formula & symmetry & case & functional & remark & strain normal to the (11-20) plane [%] \\
\hline
B4 magnesium selenide & - & (11$\bar{2}$0) biaxial strain, ε = +1.5% & r2SCAN & - & -1.417 \\
Cd$_2$MnS$_3$ & P6$_3$mc & (11$\bar{2}$0) biaxial strain, ε = +2% & HSE06 & not the ground state & -2.044 \\
WC-type ruthenium monoboride & - & (11$\bar{2}$0) biaxial strain, ε = +3.6% & r2SCAN & - & -1.925 \\
Sn2Ge3SeTe4 & R3m & -1.6% biaxial strain in the (11-20) plane & r²SCAN+rVV10 & - & 0.775 \\
cadmoselite (cadmium selenide) & - & (11$\bar{2}$0) biaxial strain, ε = -0.8% & r2SCAN & - & 0.921 \\
La$_3$YS$_6$ & P3m1 & (11$\bar{2}$0) biaxial strain, ε = -1% & r2SCAN & - & 1.201 \\
Lu & P63/mmc & +2% biaxial strain in the (11-20) plane & r2SCAN & - & -1.062 \\
Sn$_3$Ge$_8$Pb & P3m1 & (11$\bar{2}$0) biaxial strain, ε = -1.5% & r2SCAN & - & 0.746 \\
InGa5P3Sb3 & P3m1 & -2% biaxial strain in the (11-20) plane & r2SCAN & - & 1.296 \\
RuNi$_2$Cu & P$\bar{6}$m2 & (11$\bar{2}$0) biaxial strain, ε = +0.5% & r2SCAN & - & -0.398 \\
Ni3In & P63/mmc & +3% biaxial strain in the (11-20) plane & r2SCAN & - & -2.432 \\
hexagonal diamond silicon & P6$_3$/mmc & (11$\bar{2}$0) biaxial strain, ε = +1% & HSE06 & - & -0.438 \\
HfTaNbC$_3$ & P3m1 & (11$\bar{2}$0) biaxial strain, ε = -1.2% & r2SCAN & - & 0.710 \\
LiRuF$_6$ & P312 & (11$\bar{2}$0) biaxial strain, ε = +2% & HSE06 & - & -1.070 \\
LaIrH6 & R-3m & -1.2% biaxial strain in the (11-20) plane & r2SCAN & - & 0.684 \\
InAlN$_2$ & P3m1 & (11$\bar{2}$0) biaxial strain, ε = +1% & r2SCAN & - & -0.725 \\
In2Al4P3Sb3 & P3m1 & -2% biaxial strain in the (11-20) plane & r2SCAN & - & 1.440 \\
InAl3N2As2 & P3m1 & +0.5% biaxial strain in the (11-20) plane & PBEsol & - & -0.463 \\
rhombohedral barium bismuthate & - & (11$\bar{2}$0) biaxial strain, ε = +0.75% & r2SCAN & doubtful: the cells may differ in a second way, such as a distortion that only some of them made, so their differences needn't come from the stated change & -1.198 \\
HgMg$_3$Se$_3$Te & P3m1 & (11$\bar{2}$0) biaxial strain, ε = -2.4% & HSE06 & - & 2.605 \\
ZnMg$_3$S$_3$Se & R3m & (11$\bar{2}$0) biaxial strain, ε = +0.5% & r2SCAN & - & -0.418 \\
Ga$_2$AlBP$_4$ & R3m & (11$\bar{2}$0) biaxial strain, ε = -0.75% & r2SCAN & - & 0.453 \\
CsPbTlCl$_6$ & P312 & (11$\bar{2}$0) biaxial strain, ε = -1% & r2SCAN & - & 1.257 \\
silicon carbide & P3m1 & (11$\bar{2}$0) biaxial strain, ε = -1.5% & HSE06 & - & 0.522 \\